First-principles data

| compound | symmetry | system | theory | surface energy [J/m²] |
|---|---|---|---|---|
| UCoAl | No. 189 | (10$\bar{1}$0)-oriented surface, t$_{film}$ = 5.6 Å | SevenNet-l3i5 (machine-learned potential) | 1.70 |